DFT results

When the Ni interstitial in carbon [Fd-3m] (charge state +1, 1 unpaired electron, free-carrier scattering neglected, defect concentration 1 × 10²⁰ cm⁻³) is calculated with r²SCAN + T-matrix and Boltzmann transport (remark: this method missed its lab check on dopants that give free carriers; leaves out scattering by the defect's spin or reorientation; rough, as its electronic state depends on the k-points; rough, as an atom is too loosely held to be harmonic), the average rate of phonon scattering by defects at 4 THz is 57 ns⁻¹, the average rate of phonon scattering by defects at 6 THz is 250 ns⁻¹, the average rate of phonon scattering by defects at 8 THz is 130 ns⁻¹, the average rate of phonon scattering by defects at 12 THz is 230 ns⁻¹, the average rate of phonon scattering by defects at 16 THz is 210 ns⁻¹ and the average rate of phonon scattering by defects at 24 THz is 190 ns⁻¹.
We ran HSE06 (partly with r²SCAN force constants) + T-matrix and Boltzmann transport on a Be-for-Zn substitution in IGZO [R3m] (ordered structure, neutral charge state, defect concentration 1×10²⁰ cm⁻³) (remark: the same calculation in r2SCAN missed its lab check; the real, disordered material conducts heat much less well) and found that its average rate of phonon scattering by defects at 0.5 THz is 0.018 ns⁻¹, its average rate of phonon scattering by defects at 1 THz is 0.24 ns⁻¹, its average rate of phonon scattering by defects at 1.5 THz is 1.5 ns⁻¹ and its average rate of phonon scattering by defects at 2 THz is 2.4 ns⁻¹.
We ran r²SCAN + T-matrix and Boltzmann transport on a Se-for-O substitution in bixbyite indium sesquioxide [Ia-3] (q = +4, Se relaxed into a vacancy–Se_i-like complex, phonon–electron scattering omitted, n_def = 1 × 10^20 cm^-3) (remark: this method missed its lab check on dopants that give free carriers; the defect's scattering is probably a little low) and found that its average rate of phonon scattering by defects at 0.5 THz is 0.39 ns⁻¹, its average rate of phonon scattering by defects at 1 THz is 8.3 ns⁻¹, its average rate of phonon scattering by defects at 1.5 THz is 94 ns⁻¹, its average rate of phonon scattering by defects at 2 THz is 210 ns⁻¹, its average rate of phonon scattering by defects at 3 THz is 200 ns⁻¹ and its average rate of phonon scattering by defects at 4 THz is 170 ns⁻¹.
When a Mo-for-Si substitution in 4H-carborundum (4H polytype, quasi-cubic silicon site, q = +1, 1 unpaired spin, without phonon-carrier scattering, defect density 1e20 cm⁻³) is calculated with HSE06 (partly with r²SCAN force constants) + T-matrix and Boltzmann transport (remark: the same calculation in r2SCAN missed its lab check on dopants that give free carriers; the defect's scattering is probably a little low; leaves out scattering by the defect's spin or reorientation; rough, as its electronic state depends on the k-points; the force constants are rough), the average rate of phonon scattering by defects at 2 THz is 1.0 ns⁻¹, the average rate of phonon scattering by defects at 3 THz is 11 ns⁻¹, the average rate of phonon scattering by defects at 4 THz is 290 ns⁻¹, the average rate of phonon scattering by defects at 6 THz is 190 ns⁻¹, the average rate of phonon scattering by defects at 8 THz is 110 ns⁻¹ and the average rate of phonon scattering by defects at 12 THz is 85 ns⁻¹.
When a Mn-for-Hf substitution in baddeleyite-type hafnium dioxide (charge state -2, 5 unpaired electrons, free-carrier scattering neglected, defect concentration 1 × 10²⁰ cm⁻³) is calculated with PBEsol (partly with r²SCAN force constants) + T-matrix and Boltzmann transport (remark: the same calculation in r2SCAN missed its lab check on dopants that give free carriers; the defect's scattering is probably a little low; leaves out scattering by the defect's spin or reorientation; the host's anharmonic force constants fit less well than usual), the average rate of phonon scattering by defects at 1.5 THz is 4.5 ns⁻¹, the average rate of phonon scattering by defects at 2 THz is 15 ns⁻¹, the average rate of phonon scattering by defects at 3 THz is 43 ns⁻¹, the average rate of phonon scattering by defects at 4 THz is 56 ns⁻¹, the average rate of phonon scattering by defects at 6 THz is 51 ns⁻¹ and the average rate of phonon scattering by defects at 8 THz is 93 ns⁻¹.
When the Zn interstitial in B3 aluminum monophosphide (+2 charge state, 1 × 10²⁰ defects per cm³, excluding phonon scattering by free carriers) is calculated with PBEsol (partly with r²SCAN force constants) + T-matrix and Boltzmann transport (remark: the same calculation in r2SCAN missed its lab check on dopants that give free carriers; the defect's scattering is probably a little low), the average rate of phonon scattering by defects at 1 THz is 0.32 ns⁻¹, the average rate of phonon scattering by defects at 1.5 THz is 2.4 ns⁻¹, the average rate of phonon scattering by defects at 2 THz is 15 ns⁻¹, the average rate of phonon scattering by defects at 3 THz is 150 ns⁻¹, the average rate of phonon scattering by defects at 4 THz is 110 ns⁻¹ and the average rate of phonon scattering by defects at 6 THz is 150 ns⁻¹.
When Cr on Ge's site in zinc-blende GeSi [F-43m] (ordered model, charge -1, 3 unpaired electrons, no free-carrier scattering, 1e20 defects/cm³) is calculated with PBEsol (partly with r²SCAN force constants) + T-matrix and Boltzmann transport (remark: the same calculation in r2SCAN missed its lab check on dopants that give free carriers; leaves out scattering by the defect's spin or reorientation; rough, as its electronic state depends on the k-points; the real, disordered material conducts heat much less well), the average rate of phonon scattering by defects at 0.5 THz is 3.1 ns⁻¹, the average rate of phonon scattering by defects at 1 THz is 910 ns⁻¹, the average rate of phonon scattering by defects at 1.5 THz is 58 ns⁻¹, the average rate of phonon scattering by defects at 2 THz is 52 ns⁻¹, the average rate of phonon scattering by defects at 3 THz is 82 ns⁻¹ and the average rate of phonon scattering by defects at 4 THz is 75 ns⁻¹.
We ran r²SCAN + T-matrix and Boltzmann transport on a W-for-Ga substitution in zinc-blende gallium(III) antimonide (charge state +1, 2 unpaired electrons, free-carrier scattering neglected, defect concentration 1 × 10²⁰ cm⁻³) (remark: this method missed its lab check on dopants that give free carriers; the defect's scattering is probably a little low; leaves out scattering by the defect's spin or reorientation) and found that its average rate of phonon scattering by defects at 0.5 THz is 0.12 ns⁻¹, its average rate of phonon scattering by defects at 1 THz is 3.3 ns⁻¹, its average rate of phonon scattering by defects at 1.5 THz is 39 ns⁻¹, its average rate of phonon scattering by defects at 2 THz is 37 ns⁻¹ and its average rate of phonon scattering by defects at 3 THz is 10 ns⁻¹.
When the Fe interstitial in wurtzite zinc monoxide (charge state +2, 4 unpaired electrons, free-carrier scattering neglected, defect concentration 1 × 10²⁰ cm⁻³) is calculated with PBEsol (partly with r²SCAN force constants) + T-matrix and Boltzmann transport (remark: the same calculation in r2SCAN missed its lab check on dopants that give free carriers; the defect's scattering is probably a little low; leaves out scattering by the defect's spin or reorientation; sensitive to a small gap between the defect's levels), the average rate of phonon scattering by defects at 1.5 THz is 62 ns⁻¹, the average rate of phonon scattering by defects at 2 THz is 24 ns⁻¹, the average rate of phonon scattering by defects at 3 THz is 93 ns⁻¹ and the average rate of phonon scattering by defects at 4 THz is 95 ns⁻¹.
When a Ti-for-Al substitution in aluminium antimonide [F-43m] (charge state -1, 2 unpaired electrons, free-carrier scattering neglected, defect concentration 1 × 10²⁰ cm⁻³) is calculated with PBEsol (partly with r²SCAN force constants) + T-matrix and Boltzmann transport (remark: the same calculation in r2SCAN missed its lab check on dopants that give free carriers; the defect's scattering is probably a little low; leaves out scattering by the defect's spin or reorientation), the average rate of phonon scattering by defects at 0.5 THz is 0.15 ns⁻¹, the average rate of phonon scattering by defects at 1 THz is 4.9 ns⁻¹, the average rate of phonon scattering by defects at 1.5 THz is 110 ns⁻¹, the average rate of phonon scattering by defects at 2 THz is 58 ns⁻¹ and the average rate of phonon scattering by defects at 3 THz is 12 ns⁻¹.